DFT results

AgNbO3 [Pm-3m]
functional: DFT-r2SCAN
silver electric field gradient (Vzz): 0.00 ×10²¹ V/m²
niobium electric field gradient (Vzz): 0.00 ×10²¹ V/m²
oxygen electric field gradient (Vzz): 0.34 ×10²¹ V/m²
quadrupole asymmetry parameter for oxygen: 0.00
size of the O NMR quadrupolar coupling CQ: 0.212 MHz
position of the highest-frequency peak in the oxygen NQR spectrum: 0.064 MHz

AgMg3Ba2Ge4 [P-4m2, tetragonal]
functional: DFT-r2SCAN
volume per atom: 24.4 Å³ per atom